First-principles data

compound & system & theory & remark & isotropic ¹¹⁵In hyperfine coupling [MHz] & principal ¹¹⁵In hyperfine value (smallest in size) [MHz] & principal ¹¹⁵In hyperfine value (middle in size) [MHz] & principal ¹¹⁵In hyperfine value (largest in size) [MHz] \\
\hline
amorphous InGaZnO4 of low density (5.53 g/cm³) & In atom (neighbours O at 2.07, 2.09, 2.16, 2.17 and 2.21 Å; nearest metal Ga at 3.00 Å; 5.84 Å from the defect) at an O vacancy holding one H (charge 0; as H on metal; the missing O was bonded to 1 In, 1 Ga and 1 Zn; nearest metals Ga at 1.7 Å, Zn at 2.2 Å, In at 2.6 Å, Zn at 3.1 Å and Zn at 3.5 Å) & HSE06 on r2SCAN geometries & not checked against measurements; a learned potential made the glass; this method's Ga and In couplings were 30 to 70% too small in two measured radicals; the isotropic part lacks core polarization; this form is never the stable one in HSE06 & 172 & 168 & 168 & 181 \\